BaAgZn2 [R3m], (11-20) slab, t_film = 11.2 Å
functional: r2SCAN
density of states within about 0.2 eV of the Fermi energy: 0.654 states/eV per atom

TaSnS4 [P21/m], two-dimensional crystal, number of layers: 1
functional: rev-vdW-DF2
remark: doubtful: it includes the strain energy of another functional's geometry
ΔH_f: -0.70 eV/atom

Au4In7Bi [P-43m], Cd-on-In substitution (site 1 of 3), site fraction 1/14
functional: r2SCAN+SOC
density of states within about 0.4 eV of the Fermi energy: 0.330 states/eV per atom

WMo2Se4Te2, Bi-on-Se substitution (site 2 of 4) in a sheet, site fraction 1/12
functional: HSE12
remark: doubtful
ionization potential (IP): 5.87 eV

Ga3PSb2 [P3m1], neutral vacancy on the Ga sublattice (next to 4 Sb), supercell size: 24 atoms
functional: PBEsol
density of states within about 0.4 eV of the Fermi energy: 0.318 states/eV per atom

Ag2RuBr6 [R-3], sheet, 1 layer
functional: BEEF-vdW
ΔH_f: -0.43 eV/atom

Ta2Pt [I4/mcm]
functional: mTASK
density of states within about 0.2 eV of the Fermi energy: 0.549 states/eV per atom

YO2 [C2/m], (0 1 0) slab, t_film = 9.3 Å
functional: HISS
ionization potential (IP): 5.47 eV

YbMgGe [Pnma], neutral Mg-on-Ge antisite, supercell size: 24 atoms
functional: r2SCAN
average nearest-neighbor outward relaxation at the defect site: 0.073 angstrom
largest atomic shift in the host crystal: 0.090 angstrom

CaCu4P2 [P42/mnm], (0 0 1) slab, t_film = 7.5 Å
functional: r2SCAN
density of states within about 0.2 eV of the Fermi energy: 0.399 states/eV per atom

InAl5P4As2 [Pm]
functional: mBEEF
calculated max. energy gap near E_F: 2.011 eV
calculated energy separation between the highest filled and lowest empty states: 2.011 eV

ordered SrZr0.5Ti0.5O3 [I4/m], neutral Ti-on-Sr antisite, 30-atom host supercell, chemical potentials taken from the elemental phases
functional: r2SCAN
ΔE_f: 3.18 eV

Hf2TaS4Se2 [C2/m], two-dimensional crystal, 2L
functional: rVV10
density of states within about 0.2 eV of the Fermi energy: 0.361 states/eV per atom

Ag4Sn [I4/m]
functional: PBEsol
volume: 17.8 Å³/atom

Fe2Co3 [R-3m], (10-11) slab, t_film = 4.2 Å
functional: PBEsol+DMFT
remark: not the ground state
largest screened d-shell local moment in the paramagnetic phase: 2.420 μB
largest instantaneous d-shell magnetic moment: 2.695 μB

Mg2Ga [P63/mmc], (0001) surface, 21.6 Å film
functional: HSE12
E_vac − E_F: 3.77 eV

Hf3TaRu4 [P4/mmm], neutral vacancy on the Ru sublattice (14-fold site), supercell size: 32 atoms
functional: SCAN+rVV10
remark: doubtful
density of states within about 0.4 eV of the Fermi energy: 0.434 states/eV per atom

ZrTaAg [P4/nmm]
functional: PET-OMat-S (machine-learned potential)
remark: without LO-TO splitting
highest phonon wavenumber at q = 0 (without LO–TO splitting): 183 1/cm

V15Rh [Pm-3m], neutral V vacancy (site 1 of 4), 32-atom cell, Rh-rich
functional: PBEsol
ΔE_f: 2.80 eV

NbS [P-3m1], Hf-on-Nb substitution, site fraction 1/18
functional: PET-MAD-S 1.6 (machine-learned potential)
substitution energy: -1.07 eV

Ti4AlSnC2 [P-6m2]
functional: PET-OMat-S (machine-learned potential)
volume: 14.5 Å³/atom

HfSnSe2Te2 [P3m1], Cl substituting for Te (next to 3 Sn), 1 in 8
functional: mBEEF
density of states within about 0.4 eV of the Fermi energy: 0.219 states/eV per atom

TiTaMoAl [P4mm]
functional: PBEsol
bulk modulus B: 169 GPa

La2ZnAg7 [Amm2]
functional: r2SCAN
avg. distance from Ag to its 5 NNs: 2.731 angstrom